Calculated properties

When the Si interstitial embedded within the layer of free-standing monolayer WSi2N4 is calculated with rev-vdW-DF2 (remark: the same atoms are lower as another defect; not checked against measurements), the binding energy of the free neutral atom to the sheet (positive if bound) is -3.91 eV.

We ran rev-vdW-DF2 on an adsorbed Ti atom on free-standing monolayer 2H-MoS2 under 2% biaxial compressive strain (remark: the same atoms are lower as another defect; not checked against measurements) and found that its binding energy of the free neutral atom to the sheet (positive if bound) is 2.68 eV.

We ran rev-vdW-DF2 on N adatom on a freestanding GaSe monolayer (remark: the same atoms are lower as another defect; not checked against measurements) and found that its binding energy of the free neutral atom to the sheet (positive if bound) is 1.70 eV.

We ran HSE06 on Br adatom on free-standing monolayer 2H-MoTe2 (remark: not checked against measurements) and found that its binding energy of the free neutral atom to the sheet (positive if bound) is 0.84 eV.